First-principles data

Q: What does r²SCAN+rVV10 give for Hf4GaC2 [Cmcm]?
A: The formation energy is -0.9 eV/atom.

Task: estimate the r²SCAN result for MnFe4Si3 [Cmcm].
Answer: formation energy -0.3 eV/atom

Q: What does r²SCAN+rVV10 give for Tl4SrCl6 [R-3c, no. 167]?
A: The formation energy is -1.6 eV/atom.

Q: What does r²SCAN give for Sc12Co5Al [Immm, no. 71]?
A: The formation energy is -0.2 eV/atom.

Task: estimate the r²SCAN+rVV10 result for HgGeTe [P3m1, no. 156].
Answer: formation energy 0.0 eV/atom

Q: What does r²SCAN give for Ba8Sr23RuO32 [Pmmm, no. 47]?
A: The formation energy is -2.8 eV/atom.

Task: estimate the r²SCAN result for Hg4BeSe5 [I-4, no. 82].
Answer: formation energy -0.4 eV/atom

Task: estimate the r²SCAN result for LiRh2Al [Fm-3m].
Answer: formation energy -0.7 eV/atom

Task: estimate the r²SCANh result for PbMg8Hg7Zn16S32 [P-42m, no. 111].
Answer: formation energy -1.0 eV/atom

Q: What does r²SCAN give for RbCeTe2 [R-3m, no. 166]?
A: The formation energy is -1.7 eV/atom.

Task: estimate the r²SCAN result for Y4SnN3 [P63/mmc, no. 194].
Answer: formation energy -1.6 eV/atom

Task: estimate the r²SCAN result for YAu2Si2 [I4/mmm, no. 139].
Answer: formation energy -0.6 eV/atom

Task: estimate the r²SCAN+rVV10 result for BaY2S4 [Pnma, no. 62].
Answer: formation energy -2.5 eV/atom

Q: What does r²SCAN give for YScSb [P4/nmm]?
A: The formation energy is -1.0 eV/atom.

Task: estimate the PBE0 result for CaPdF6 [R-3, no. 148].
Answer: formation energy -2.4 eV/atom

Task: estimate the r²SCAN result for CdZn23Ga24O24N24 [Cm].
Answer: formation energy -1.1 eV/atom

Task: estimate the r²SCAN result for Hf5N4 [I4/m, no. 87] (nonmagnetic calculation).
Answer: formation energy -1.7 eV/atom

Task: estimate the r²SCAN+rVV10 result for Sr2HfS4 [Pbca, no. 61].
Answer: formation energy -2.2 eV/atom

Task: estimate the r²SCAN result for Hf5Tl2C3 [R-3m, no. 166].
Answer: formation energy -0.8 eV/atom

Q: What does r²SCAN+rVV10 give for SrZnGe2 [Cmcm, no. 63]?
A: The formation energy is -0.5 eV/atom.

Task: estimate the r²SCAN+rVV10 result for LiDy4S5 [I4/m].
Answer: formation energy -2.3 eV/atom

Q: What does r²SCANh give for FeGaTeO6 [P-31c, no. 163]?
A: The formation energy is -1.5 eV/atom.

Q: What does r²SCAN give for K5ScO4 [Pmmn, no. 59]?
A: The formation energy is -1.9 eV/atom.

Q: What does r²SCAN+rVV10 give for Hf2CN [R-3m, no. 166]?
A: The formation energy is -1.6 eV/atom.

Task: estimate the r²SCAN result for Ba3Pd6In5 [Immm, no. 71].
Answer: formation energy -0.7 eV/atom

Task: estimate the r²SCAN result for Hf4NiSi [P4/mcc, no. 124].
Answer: formation energy -0.5 eV/atom

Q: What does r²SCAN give for Mo3PdPtN [P213]?
A: The formation energy is -0.3 eV/atom.

Task: estimate the r²SCAN+rVV10 result for Ca2SnO4 [Pbam, no. 55].
Answer: formation energy -2.8 eV/atom

Task: estimate the r²SCAN+rVV10 result for Li2HgSiO4 [Pmn21, no. 31].
Answer: formation energy -2.2 eV/atom

Q: What does r²SCAN+rVV10 give for HoCrO4Cl [C2/m, no. 12]?
A: The formation energy is -2.6 eV/atom.

Task: estimate the r²SCAN result for MgRu2Si [Fm-3m].
Answer: formation energy -0.4 eV/atom

Q: What does r²SCAN give for NiGeTeO6 [P42nm, no. 102]?
A: The formation energy is -1.4 eV/atom.